First-principles data

| compound | system | functional | remark | result |
|---|---|---|---|---|
| dissociation of adsorbed SiFI2 into SiI2* and F* on Si-terminated Mo5Si3(110) | - | harmonic transition-state theory on rev-vdW-DF2 | this method missed its lab check on barriers | log10 of the forward rate constant in s⁻¹ (200 °C) 4.2; log10 of the forward rate constant in s⁻¹ (300 °C) 5.7; log10 of the forward rate constant in s⁻¹ (400 °C) 6.7; log10 of the backward rate constant in s⁻¹ (300 °C, per site at unit coverages) 5.9 |
| CH3OH* → CH2OH* + H* on Ru(0001) precovered with 1.3 cod nm⁻² | 1.59 nm² cell, cod: 1,5-cyclooctadiene | harmonic transition-state theory on RPBE//rev-vdW-DF2 | - | log10 of the forward rate constant in s⁻¹ (200 °C) 3.5; log10 of the forward rate constant in s⁻¹ (300 °C) 5.0; log10 of the forward rate constant in s⁻¹ (400 °C) 6.0; log10 of the backward rate constant in s⁻¹ (300 °C, per site at unit coverages) 5.6 |
| the reaction Al(C2H5)3* → Al(C2H5)2* + C2H5* on Al-terminated Al3Ti(110) precovered with 17.1 Al per nm² | 1.4 nm² cell | harmonic transition-state theory on r2SCAN+rVV10//rev-vdW-DF2 | the same calculation in rev-vdW-DF2 missed its lab check on clean surfaces' barriers; the surface itself rearranges; may be too fast, as any rise to the separated fragments isn't counted | log10 of the forward rate constant in s⁻¹ (200 °C) 9.2; log10 of the forward rate constant in s⁻¹ (300 °C) 9.9; log10 of the forward rate constant in s⁻¹ (400 °C) 10.3; log10 of the reaction probability per collision from the gas (300 °C) -0.3 |
| dissociation of adsorbed AlH(CH3)2 into Al(CH3)2* and H* on Al-terminated NiAl(100) | - | harmonic transition-state theory on optB88-vdW//rev-vdW-DF2 | the same calculation in rev-vdW-DF2 missed its lab check on barriers | log10 of the forward rate constant in s⁻¹ (200 °C) 9.4; log10 of the forward rate constant in s⁻¹ (300 °C) 10.1; log10 of the forward rate constant in s⁻¹ (400 °C) 10.6; log10 of the backward rate constant in s⁻¹ (300 °C, per site at unit coverages) 8.5; log10 of the reaction probability per collision from the gas (300 °C) 0.0 |
| the reaction Al(CH3)Cl2* → Al(CH3)Cl* + Cl* on Al-terminated D023-ZrAl3(110) | - | harmonic transition-state theory on rev-vdW-DF2 | this method missed its lab check on barriers | log10 of the forward rate constant in s⁻¹ (200 °C) 11.5; log10 of the forward rate constant in s⁻¹ (300 °C) 11.7; log10 of the forward rate constant in s⁻¹ (400 °C) 11.9; log10 of the backward rate constant in s⁻¹ (300 °C, per site at unit coverages) 11.4; log10 of the reaction probability per collision from the gas (300 °C) 0.0 |
| dissociation of adsorbed Pt(CH2CHCH2)2 into adsorbed Pt(CH2CHCH2)(CH2CCH2) and H on Pt(111) | - | harmonic transition-state theory on optB88-vdW//rev-vdW-DF2 | the same calculation in rev-vdW-DF2 missed its lab check on barriers | log10 of the forward rate constant in s⁻¹ (200 °C) 6.0; log10 of the forward rate constant in s⁻¹ (300 °C) 7.3; log10 of the forward rate constant in s⁻¹ (400 °C) 8.3; log10 of the backward rate constant in s⁻¹ (300 °C, per site at unit coverages) 6.6; log10 of the reaction probability per collision from the gas (300 °C) 0.0 |
| CH2N(ads) → HCN(ads) + H(ads) on CoSi2(110) with mixed Co/Si termination | - | harmonic transition-state theory on r2SCAN+rVV10//rev-vdW-DF2 | the same calculation in rev-vdW-DF2 missed its lab check on barriers | log10 of the forward rate constant in s⁻¹ (200 °C) 2.2; log10 of the forward rate constant in s⁻¹ (300 °C) 4.1; log10 of the forward rate constant in s⁻¹ (400 °C) 5.4; log10 of the backward rate constant in s⁻¹ (300 °C, per site at unit coverages) 5.1 |
| Ta(CH3)(NH3)Cl2(ads) → Ta(NH3)Cl2(ads) + CH3(ads) on ε-TaN(10-11) (N termination) | - | harmonic transition-state theory on rev-vdW-DF2 | this method missed its lab check on barriers | log10 of the forward rate constant in s⁻¹ (200 °C) 7.3; log10 of the forward rate constant in s⁻¹ (300 °C) 8.4; log10 of the forward rate constant in s⁻¹ (400 °C) 9.2 |
| reaction Ti(NH3)CpCl2* → Ti(NH3)CpCl* + Cl* on N/Ti-terminated TiN(100) | - | harmonic transition-state theory on RPBE//rev-vdW-DF2 | - | log10 of the forward rate constant in s⁻¹ (200 °C) 11.2; log10 of the forward rate constant in s⁻¹ (300 °C) 11.4; log10 of the forward rate constant in s⁻¹ (400 °C) 11.6 |
| SiH2Cl2* dissociation into SiH2Cl* and Cl* on Si-terminated TaSi2(10-12) with 17.7 preadsorbed Ta atoms per nm² | A = 1.53 nm² | harmonic transition-state theory on rev-vdW-DF2 | this method missed its lab check on clean surfaces' barriers; the surface itself rearranges; an adsorbed state may be short-lived; it may split as it lands; the layer has a lower arrangement that the search missed; further bonds break past the saddle | log10 of the forward rate constant in s⁻¹ (200 °C) 12.6; log10 of the forward rate constant in s⁻¹ (300 °C) 12.6; log10 of the forward rate constant in s⁻¹ (400 °C) 12.6 |
| the reaction CH3CH2CH3* → CH3CH2CH2* + H* on Al/Cu-terminated η2-CuAl(001) (axes b < c < a) | - | harmonic transition-state theory on r2SCAN+rVV10//rev-vdW-DF2 | the same calculation in rev-vdW-DF2 missed its lab check on barriers | log10 of the forward rate constant in s⁻¹ (200 °C) -2.0; log10 of the forward rate constant in s⁻¹ (300 °C) 0.4; log10 of the forward rate constant in s⁻¹ (400 °C) 2.1; log10 of the backward rate constant in s⁻¹ (300 °C, per site at unit coverages) 0.7; log10 of the reaction probability per collision from the gas (300 °C) -11.9 |
| HCOOH(ads) → HCO(ads) + OH(ads) on Cp-precovered Ir(211) (1.6 (Cp) per nm²) | A = 1.82 nm² | harmonic transition-state theory on optB88-vdW//rev-vdW-DF2 | the same calculation in rev-vdW-DF2 missed its lab check on clean surfaces' barriers | log10 of the forward rate constant in s⁻¹ (200 °C) 7.6; log10 of the forward rate constant in s⁻¹ (300 °C) 8.3; log10 of the forward rate constant in s⁻¹ (400 °C) 8.8; log10 of the backward rate constant in s⁻¹ (300 °C, per site at unit coverages) 1.4 |
| SiI4* → SiI3* + I* elementary reaction on Si-terminated ZrSi2 ((021) facet, axes c < a < b) | - | harmonic transition-state theory on rev-vdW-DF2 | this method missed its lab check on barriers; it probably has a faster way to split | log10 of the forward rate constant in s⁻¹ (200 °C) 10.8; log10 of the forward rate constant in s⁻¹ (300 °C) 11.1; log10 of the forward rate constant in s⁻¹ (400 °C) 11.4; log10 of the backward rate constant in s⁻¹ (300 °C, per site at unit coverages) 0.9 |
| the reaction CH3CH2OH* → CH3CHOH* + H* on Mo(110) precovered with 8.9 Cl per nm² | 1.12 nm² cell | harmonic transition-state theory on RPBE//rev-vdW-DF2 | the layer rearranges into a higher form than its reference, and a lower one may exist; only an estimate, as no saddle converged; the reactant is unbound in this method, so this means little | log10 of the forward rate constant in s⁻¹ (200 °C) -15.5; log10 of the forward rate constant in s⁻¹ (300 °C) -11.0; log10 of the forward rate constant in s⁻¹ (400 °C) -7.9 |
| the reaction SiH3I* → SiH2I* + H* on Si-terminated HfSi(210) (axes b < c < a) | - | harmonic transition-state theory on optB88-vdW//rev-vdW-DF2 | the same calculation in rev-vdW-DF2 missed its lab check on barriers; the barrier may be far too high, as the path may not begin at the reactant's lowest pose; it probably has a faster way to split | log10 of the forward rate constant in s⁻¹ (200 °C) 9.0; log10 of the forward rate constant in s⁻¹ (300 °C) 9.7; log10 of the forward rate constant in s⁻¹ (400 °C) 10.3; log10 of the backward rate constant in s⁻¹ (300 °C, per site at unit coverages) 9.5; log10 of the reaction probability per collision from the gas (300 °C) 0.0 |
| HN(CH3)2(ads) → N(CH3)2(ads) + H(ads) on RuAl(110) with mixed Al/Ru termination | - | harmonic transition-state theory on rev-vdW-DF2 | this method missed its lab check on barriers | log10 of the forward rate constant in s⁻¹ (200 °C) 4.6; log10 of the forward rate constant in s⁻¹ (300 °C) 6.1; log10 of the forward rate constant in s⁻¹ (400 °C) 7.3; log10 of the backward rate constant in s⁻¹ (300 °C, per site at unit coverages) 4.9; log10 of the reaction probability per collision from the gas (300 °C) -0.5 |
| scission of surface-bound CH3OH into surface-bound CH3 and OH on the Si/Ti termination of Ti5Si3(0001) | - | harmonic transition-state theory on RPBE//rev-vdW-DF2 | the program warned about an electronic state | log10 of the forward rate constant in s⁻¹ (200 °C) 3.7; log10 of the forward rate constant in s⁻¹ (300 °C) 5.3; log10 of the forward rate constant in s⁻¹ (400 °C) 6.5; log10 of the backward rate constant in s⁻¹ (300 °C, per site at unit coverages) -17.7; log10 of the reaction probability per collision from the gas (300 °C) -6.8 |
| reaction SiH2SiH2* → 2 SiH2* on Ni-terminated δ-Ni2Si(100) (axes b < a < c) precovered with 2.9 PF3 per nm² | A = 1.05 nm² | harmonic transition-state theory on rev-vdW-DF2 | this method missed its lab check on clean surfaces' barriers; the layer rearranges into a higher form than its reference, and a lower one may exist; an earlier saddle may be higher | log10 of the forward rate constant in s⁻¹ (200 °C) 2.9; log10 of the forward rate constant in s⁻¹ (300 °C) 4.7; log10 of the forward rate constant in s⁻¹ (400 °C) 6.0; log10 of the backward rate constant in s⁻¹ (300 °C, per site at unit coverages) 5.8 |
| reaction SiH2I2* → SiHI2* + H* on Si-terminated Mo3Si(110) precovered with 3.7 PF3 per nm² | A = 1.35 nm² | harmonic transition-state theory on optB88-vdW//rev-vdW-DF2 | the same calculation in rev-vdW-DF2 missed its lab check on clean surfaces' barriers; the layer rearranges into a higher form than its reference, and a lower one may exist; the saddle is mainly another motion than the bond's breaking | log10 of the forward rate constant in s⁻¹ (200 °C) 12.2; log10 of the forward rate constant in s⁻¹ (300 °C) 12.2; log10 of the forward rate constant in s⁻¹ (400 °C) 12.2; log10 of the reaction probability per collision from the gas (300 °C, if the layer doesn't block it) 0.0 |
| the reaction cyclo[C(CHCH2)CHCHCHCH]* + O* → cyclo[C(CHCH)CHCHCHCH]* + OH* on Rh(100) | - | harmonic transition-state theory on r2SCAN+rVV10//rev-vdW-DF2 | the same calculation in rev-vdW-DF2 missed its lab check on barriers | log10 of the forward rate constant in s⁻¹ (200 °C, per site at unit coverages) 0.6; log10 of the forward rate constant in s⁻¹ (300 °C, per site at unit coverages) 2.7; log10 of the forward rate constant in s⁻¹ (400 °C, per site at unit coverages) 4.2; log10 of the backward rate constant in s⁻¹ (300 °C, per site at unit coverages) 2.8 |
| the reaction CHCN* → CH* + CN* on Hf/N-terminated HfN(100) | - | harmonic transition-state theory on r2SCAN+rVV10//rev-vdW-DF2 | the same calculation in rev-vdW-DF2 missed its lab check on barriers; the barrier may be too low, as DFT didn't follow the whole path | log10 of the forward rate constant in s⁻¹ (200 °C) -13.4; log10 of the forward rate constant in s⁻¹ (300 °C) -8.8; log10 of the forward rate constant in s⁻¹ (400 °C) -5.5; log10 of the backward rate constant in s⁻¹ (300 °C, per site at unit coverages) 2.4 |
| dissociation of adsorbed SiH3N(CH3)2 into adsorbed N(CH3)2 and SiH3 on the Si-terminated (112) surface of tetragonal WSi2 carrying 14.5 Si adatoms per nm² | A = 1.24 nm² | harmonic transition-state theory on r2SCAN+rVV10//rev-vdW-DF2 | the same calculation in rev-vdW-DF2 missed its lab check on clean surfaces' barriers; the search may have missed a lower arrangement of the layer; may be too fast, as any rise to the separated fragments isn't counted | log10 of the forward rate constant in s⁻¹ (200 °C) 7.1; log10 of the forward rate constant in s⁻¹ (300 °C) 8.1; log10 of the forward rate constant in s⁻¹ (400 °C) 8.7; log10 of the reaction probability per collision from the gas (300 °C) -0.1 |
| surface step Al(CH3)3(ads) → Al(CH3)2(ads) + CH3(ads) on Al/Ir-terminated IrAl(110) with a preadsorbed CH3 coverage of 7.8 nm⁻² | A = 1.02 nm² | harmonic transition-state theory on rev-vdW-DF2 | this method missed its lab check on clean surfaces' barriers; an adsorbed state may be short-lived; the surface itself rearranges; the layer rearranges into a higher form than its reference, and a lower one may exist; getting through the layer probably has a higher barrier; no saddle was found on the path | log10 of the forward rate constant in s⁻¹ (200 °C) -9.1; log10 of the forward rate constant in s⁻¹ (300 °C) -5.8; log10 of the forward rate constant in s⁻¹ (400 °C) -3.5; log10 of the backward rate constant in s⁻¹ (300 °C, per site at unit coverages) 7.8 |
| the reaction Al(C2H5)(acac)* → Al(acac)* + C2H5* on Al/Cu-terminated θ-CuAl2(101) | acac: acetylacetonate | harmonic transition-state theory on r2SCAN+rVV10//rev-vdW-DF2 | the same calculation in rev-vdW-DF2 missed its lab check on barriers | log10 of the forward rate constant in s⁻¹ (200 °C) 4.8; log10 of the forward rate constant in s⁻¹ (300 °C) 6.2; log10 of the forward rate constant in s⁻¹ (400 °C) 7.2; log10 of the backward rate constant in s⁻¹ (300 °C, per site at unit coverages) 9.6 |